{"compound": "Sb2AsS2", "space_group": "C2/m", "method": "HSE06+D3", "calculated least direct gap [eV]": 0.58, "calculated band gap with spin-orbit coupling [eV]": 0.35, "density [g/cm³]": 5.65, "energy above competing phases [meV/atom]": -11, "observed": "density 5.21 g/cm³ (paakkonenite)"}